{"compound": "TiO2 in the amorphous state", "system": "reaction Ti-O + H2S → Ti-SH + H-O of one molecule with one Ti-O bond, bare site, one typical 2.17 Å bond, target Ti with 6 O neighbors, leaving O with 3 Ti neighbors, angles to the bond 102° and 112°", "method": "r²SCAN+rVV10", "remark": "a learned potential made the glass", "net charge on the attacked Ti by Bader partitioning [e]": 2.33, "Bader charge on the leaving O atom [e]": -1.22}